We ran HSE06 on the Si_Hf-Sc_Hf associate in monoclinic hafnium oxide (charge -2, spin 1/2, about C1 symmetry, nucleus: Sc with 7 O at 2.05 to 2.31 Å, part of the defect, 2.88 Å from the atom with the most spin) (remark: transition-metal guests' couplings missed their lab check) and found that its isotropic ⁴⁵Sc hyperfine coupling constant A_iso is 6.23 MHz and its b(⁴⁵Sc) (where A_∥ = a + 2b) is 0.73 MHz.